Calculated properties

- MnSb2O6 (P-31m), (0001) surface: HSE06, as a correction to r²SCAN+rVV10 ionisation potential at the HSE06 level 7.19 eV, EA (HSE06, most stable surface) 4.36 eV